1. KGaH2 (Cmcm), (001) surface, 4.5 Å film: DFT-LDA (remark: doubtful: it includes the strain energy of another functional's geometry) γ_surf 0.53 J m⁻²